DFT results

PET-OMAD-S (machine-learned potential) predicts that Sn8Se5S3 in P1, #1 (remark: doubtful: it includes the strain energy of another functional's geometry) has an enthalpy of mixing ΔH_mix from the Cmc21 end members SnS and SnSe of 5.515 meV per atom.